With DD-PBE0, we obtain for an O vacancy occupied by a single H atom in amorphous In-Hf-Zn-O (In:Hf:Zn = 3:1:2) (Fermi level at E_c, μ referenced to ½E[O2] and ½E[H2]) (remark: a learned potential made the glass; not checked against measurements; some of its traps are shallow in r2SCAN, and may ionise in a larger cell; at some sites another trap is over 1 eV lower) a standard deviation of the site-dependent formation energy for the charge state q = -1 of 0.80 eV.
Calculations on O-site vacancy in 2:1 In:Zn amorphous oxide (cation atomic ratio) (E_F at the CBM, referenced to ½O2) with HSE (remark: a learned potential made the glass; not checked against measurements) yield a standard deviation of the site-dependent formation energy for the charge state q = +2 of 0.43 eV.
With HSE06 (relaxed in HSE06), we obtain for interstitial H in amorphous In-Al-O with an In/Al atomic ratio of 2/1 (E_F at the CBM, referenced to ½H2) (remark: a learned potential made the glass; not checked against measurements) a standard deviation of the site-dependent formation energy for the charge state q = +1 of 0.16 eV and a site-to-site standard deviation of the defect formation energy (q = -1, hydride only for q = -1) of 0.23 eV.
With DD-PBE0, we obtain for an O vacancy in amorphous In-Sb oxide (In:Sb = 5:1) (Fermi level at the conduction band minimum, against ½O2) (remark: a learned potential made the glass; not checked against measurements; some of its traps are shallow in r2SCAN, and may ionise in a larger cell; at some sites another trap is over 1 eV lower) a standard deviation of the site-dependent formation energy for the charge state q = 0 of 0.47 eV.
With r²SCAN, we obtain for interstitial O in amorphous Ga-Zn oxide (Ga:Zn = 2:1) (Fermi level at the conduction band minimum, against ½O2) (remark: a learned potential made the glass; not checked against measurements, and a related check on crystals missed) a standard deviation of the site-dependent formation energy for the charge state q = 0 of 0.15 eV and a standard deviation of the site-dependent formation energy for the charge state q = -2 of 0.41 eV.
With HSE, we obtain for an O vacancy capturing one H in amorphous In-Sn-O (In:Sn = 9:1) (Fermi level at E_c, μ referenced to ½E[O2] and ½E[H2]) (remark: a learned potential made the glass; not checked against measurements; some of its traps are shallow in r2SCAN, and may ionise in a larger cell; at some sites another trap is over 1 eV lower) a standard deviation of the site-dependent formation energy for the charge state q = -1 of 1.1 eV.
Calculations on N on O's site in amorphous In-Ga-Zn oxide (In:Ga:Zn = 4:1:1) (Fermi level at the conduction band minimum, against ½N2 and ½O2) with r²SCAN (remark: a learned potential made the glass; not checked against measurements, and a related check on crystals missed) yield a standard deviation of the site-dependent formation energy for the charge state q = +1 of 0.40 eV.
Calculations on interstitial H in amorphous In-Si-O with an In/Si atomic ratio of 5/1 (E_F at the CBM, referenced to ½H2) with DD-PBE0 (remark: a learned potential made the glass; not checked against measurements; some of its traps are shallow in r2SCAN, and may ionise in a larger cell) yield a standard deviation of the site-dependent formation energy for the charge state q = -1 of 0.44 eV.
Calculations on interstitial H in amorphous In-Y oxide (In:Y = 5:1) (Fermi level at the conduction band minimum, against ½H2) with r²SCAN (remark: a learned potential made the glass; not checked against measurements; some of its traps are shallow in r2SCAN, and may ionise in a larger cell) yield a standard deviation of the site-dependent formation energy for the charge state q = -1 of 0.33 eV.
Calculations on amorphous indium zinc oxide (1:5 In:Zn) with one O replaced by F (Fermi level at E_c, μ referenced to ½E[F2] and ½E[O2]) with DD-PBE0 (remark: a learned potential made the glass; not checked against measurements) yield a standard deviation of the site-dependent formation energy for the charge state q = +1 of 0.43 eV.
With HISS, we obtain for amorphous indium gallium oxide (1:2 In:Ga) with one O replaced by Cl (Fermi level at E_c, μ referenced to ½E[Cl2] and ½E[O2]) (remark: a learned potential made the glass; not checked against measurements) a standard deviation of the site-dependent formation energy for the charge state q = +1 of 0.69 eV.
With HISS, we obtain for V_O–2H complex in low-density a-InGaZnO4 (4.75 g/cm³) (Fermi level at E_c, μ referenced to ½E[O2] and ½E[H2]) (remark: a learned potential made the glass; not checked against measurements) a standard deviation of the site-dependent formation energy for the charge state q = 0 of 0.49 eV.
With HSE06 (relaxed in HSE06), we obtain for an O vacancy occupied by a single H atom in amorphous In-Sn-Zn-O (In:Sn:Zn = 4:1:1) (Fermi level at E_c, μ referenced to ½E[O2] and ½E[H2]) (remark: a learned potential made the glass; not checked against measurements; some of its traps are shallow in r2SCAN, and may ionise in a larger cell; at some sites another trap is over 1 eV lower) a standard deviation of the site-dependent formation energy for the charge state q = -1 of 0.70 eV.
With HSE, we obtain for interstitial H in amorphous In-Ta oxide (In:Ta = 5:1) (Fermi level at the conduction band minimum, against ½H2) (remark: a learned potential made the glass; not checked against measurements; single trapped electrons weren't searched, and may be lower in hybrids) a standard deviation of the site-dependent formation energy for the charge state q = +1 of 0.22 eV and a site-to-site standard deviation of the defect formation energy (q = -1, hydride only for q = -1) of 0.32 eV.
With r²SCAN, we obtain for interstitial H in amorphous In-Al-Zn oxide (In:Al:Zn = 3:1:2) (Fermi level at the conduction band minimum, against ½H2) (remark: a learned potential made the glass; not checked against measurements) a standard deviation of the site-dependent formation energy for the charge state q = +1 of 0.21 eV and a site-to-site standard deviation of the defect formation energy (q = -1, hydride only for q = -1) of 0.26 eV.
With HSE, we obtain for F on O's site in amorphous In-Ga-Zn oxide (In:Ga:Zn = 10:1:1) (Fermi level at the conduction band minimum, against ½F2 and ½O2) (remark: a learned potential made the glass; not checked against measurements; some sites trap no further electrons) a standard deviation of the site-dependent formation energy for the charge state q = +1 of 0.31 eV.